Computed values

Task: estimate the HSE06 ΔSCF on r2SCAN+rVV10 geometries result for a surface Zr atom (bonded to 6 O, and to N of the adsorbate; 0.8 Å below the adsorbate-free surface's top heavy atom) beside intact adsorbed SiMe2(NMe2)2 on bare monoclinic ZrO2(-111) (coverage 0.75 per nm²) (remark: its lab check passed, but had no case like this; less sure for a transition metal in a compound).
Answer: Zr 3d5/2 BE shift from the substrate signal -0.14 eV